{"compound": "NbSe2", "space_group": "P63/mmc", "system": "point defect Ca_Nb (site 2 of 2), 1/12 substitution", "method": "PBEsol+DMFT", "largest lasting moment of a d shell in the paramagnet [μB]": 0.294, "largest instantaneous moment of a d shell [μB]": 1.724}
{"compound": "Ti2Mo5CrN8", "space_group": "P3m1", "system": "point defect B_N (site 4 of 8), 12.5% B doping", "method": "PBEsol+DMFT", "largest lasting moment of a d shell in the paramagnet [μB]": 0.140, "largest instantaneous moment of a d shell [μB]": 1.806}
{"compound": "HfZrTaS6", "space_group": "P3m1", "system": "Cr substituting for Ta, 1 in 4", "method": "PBEsol+DMFT", "largest lasting moment of a d shell in the paramagnet [μB]": 3.245, "largest instantaneous moment of a d shell [μB]": 3.462}
{"compound": "L12 MnNi3", "space_group": "Pm-3m", "system": "W substituting for Mn, 1 in 8", "method": "PBEsol+DMFT", "largest lasting moment of a d shell in the paramagnet [μB]": 3.435, "largest instantaneous moment of a d shell [μB]": 3.615}
{"compound": "monoclinic Pb2CoTeO6", "space_group": "C2/m", "method": "PBEsol+DMFT", "largest lasting moment of a d shell in the paramagnet [μB]": 2.874, "largest instantaneous moment of a d shell [μB]": 2.899}
{"compound": "RhAgTe4(100) surface", "space_group": "P2/m", "system": "slab thickness = 10.2 Å", "method": "PBEsol+DMFT", "largest lasting moment of a d shell in the paramagnet [μB]": 0.000, "largest instantaneous moment of a d shell [μB]": 1.141, "mass enhancement of the quasiparticles": 1.010}
{"compound": "Ta2NbV2N5", "space_group": "P3m1", "system": "neutral vanadium-on-Ta antisite (site 1 of 2), supercell of 40 atoms", "method": "PBEsol+DMFT", "largest lasting moment of a d shell in the paramagnet [μB]": 0.078, "largest instantaneous moment of a d shell [μB]": 1.687}
{"compound": "BaMn2Ge2(100) surface", "space_group": "I4/mmm", "system": "slab thickness = 4.0 Å", "method": "PBEsol+DMFT", "largest lasting moment of a d shell in the paramagnet [μB]": 3.412, "largest instantaneous moment of a d shell [μB]": 3.576}
{"compound": "MoCrPt14", "space_group": "P4/mmm", "method": "PBEsol+DMFT", "largest lasting moment of a d shell in the paramagnet [μB]": 3.621, "largest instantaneous moment of a d shell [μB]": 3.827}
{"compound": "Co5Ge3(10-11) surface", "space_group": "P63/mcm", "system": "slab thickness = 5.6 Å", "method": "PBEsol+DMFT", "largest lasting moment of a d shell in the paramagnet [μB]": 1.082, "largest instantaneous moment of a d shell [μB]": 1.657, "mass enhancement of the quasiparticles": 2.364}
{"compound": "Mg2V2O7", "space_group": "P-1", "system": "point defect As_O (site 2 of 7), 7.14% As doping", "method": "PBEsol+DMFT", "largest lasting moment of a d shell in the paramagnet [μB]": 0.993, "largest instantaneous moment of a d shell [μB]": 1.618}
{"compound": "Ru3NiAl4", "space_group": "I4/mmm", "method": "PBEsol+DMFT", "largest lasting moment of a d shell in the paramagnet [μB]": 0.102, "largest instantaneous moment of a d shell [μB]": 1.371}
{"compound": "Ru2PtCuAl2", "space_group": "Cmmm", "method": "PBEsol+DMFT", "largest lasting moment of a d shell in the paramagnet [μB]": 0.174, "largest instantaneous moment of a d shell [μB]": 1.425, "mass enhancement of the quasiparticles": 1.208}
{"compound": "MoS2Cl3", "space_group": "P21/c", "method": "PBEsol+DMFT", "largest lasting moment of a d shell in the paramagnet [μB]": 0.040, "largest instantaneous moment of a d shell [μB]": 1.689}
{"compound": "fcc Co", "system": "point defect Hf_Co, 3.7% Hf doping", "method": "PBEsol+DMFT", "largest lasting moment of a d shell in the paramagnet [μB]": 0.848, "largest instantaneous moment of a d shell [μB]": 1.655}
{"compound": "Nb2MoSi", "space_group": "P42/mmc", "method": "PBEsol+DMFT", "largest lasting moment of a d shell in the paramagnet [μB]": 0.071, "largest instantaneous moment of a d shell [μB]": 1.754, "mass enhancement of the quasiparticles": 1.097}
{"compound": "AlB2-type VB2", "system": "point defect Li_V, 1/8 substitution", "method": "PBEsol+DMFT", "largest lasting moment of a d shell in the paramagnet [μB]": 0.124, "largest instantaneous moment of a d shell [μB]": 1.762}
{"compound": "La3TiAl2O9", "space_group": "Cmmm", "system": "neutral O vacancy (site 3 of 4), 30-atom cell", "method": "PBEsol+DMFT", "largest lasting moment of a d shell in the paramagnet [μB]": 0.814, "largest instantaneous moment of a d shell [μB]": 1.349}
{"compound": "MoCo8", "space_group": "I4/mmm", "system": "(110) surface, 15.8 Å film", "method": "PBEsol+DMFT", "largest lasting moment of a d shell in the paramagnet [μB]": 0.917, "largest instantaneous moment of a d shell [μB]": 1.764, "mass enhancement of the quasiparticles": 2.087}
{"compound": "La2MnAuN", "space_group": "P4/mmm", "method": "PBEsol+DMFT", "largest lasting moment of a d shell in the paramagnet [μB]": 3.572, "largest instantaneous moment of a d shell [μB]": 3.737}
{"compound": "FeCoAl2", "system": "(110)-oriented slab, approx. thickness 8 Å, Ir instead of the outermost Co", "method": "PBEsol+DMFT", "largest lasting moment of a d shell in the paramagnet [μB]": 1.411, "largest instantaneous moment of a d shell [μB]": 2.040, "mass enhancement of the quasiparticles": 2.281}
{"compound": "MnGeN2", "space_group": "Pna21", "system": "point defect Al_Ge, 1/8 substitution", "method": "PBEsol+DMFT", "largest lasting moment of a d shell in the paramagnet [μB]": 4.639, "largest instantaneous moment of a d shell [μB]": 4.681}
{"compound": "HfRhCoIn", "space_group": "I-4m2", "method": "PBEsol+DMFT", "largest lasting moment of a d shell in the paramagnet [μB]": 0.655, "largest instantaneous moment of a d shell [μB]": 1.508}
{"compound": "TaFe2Pb3O9", "space_group": "P-3m1", "system": "neutral point defect Va_Pb (site 2 of 2), supercell of 30 atoms", "method": "PBEsol+DMFT", "largest lasting moment of a d shell in the paramagnet [μB]": 4.584, "largest instantaneous moment of a d shell [μB]": 4.626}
{"compound": "CrNbCN", "space_group": "R3m", "system": "point defect Mo_Nb, 1/7 substitution", "method": "PBEsol+DMFT", "largest lasting moment of a d shell in the paramagnet [μB]": 1.904, "largest instantaneous moment of a d shell [μB]": 2.527}
{"compound": "Fe5GaP", "space_group": "P4/mmm", "system": "neutral point defect Fe_P, supercell of 28 atoms", "method": "PBEsol+DMFT", "largest lasting moment of a d shell in the paramagnet [μB]": 1.910, "largest instantaneous moment of a d shell [μB]": 2.363}
{"compound": "Mg2MnCl6", "space_group": "C2/m", "method": "PBEsol+DMFT", "largest lasting moment of a d shell in the paramagnet [μB]": 4.867, "largest instantaneous moment of a d shell [μB]": 4.880}
{"compound": "LaCr2SiGeC", "space_group": "P4mm", "method": "PBEsol+DMFT", "largest lasting moment of a d shell in the paramagnet [μB]": 0.637, "largest instantaneous moment of a d shell [μB]": 1.992, "mass enhancement of the quasiparticles": 1.645}
{"compound": "V4SnC2Se", "space_group": "P-6m2", "method": "PBEsol+DMFT", "largest lasting moment of a d shell in the paramagnet [μB]": 0.226, "largest instantaneous moment of a d shell [μB]": 1.826, "mass enhancement of the quasiparticles": 1.286}
{"compound": "Ir2CuO6", "space_group": "P42/mnm", "system": "point defect F_O (site 1 of 2), 1/24 substitution", "method": "PBEsol+DMFT", "largest lasting moment of a d shell in the paramagnet [μB]": 0.522, "largest instantaneous moment of a d shell [μB]": 0.952}
{"compound": "MAX-phase Mo2GaC", "method": "PBEsol+DMFT", "largest lasting moment of a d shell in the paramagnet [μB]": 0.096, "largest instantaneous moment of a d shell [μB]": 1.748, "mass enhancement of the quasiparticles": 1.098}
{"compound": "Cu3NiO4", "space_group": "Fmmm", "method": "PBEsol+DMFT", "largest lasting moment of a d shell in the paramagnet [μB]": 1.788, "largest instantaneous moment of a d shell [μB]": 1.846}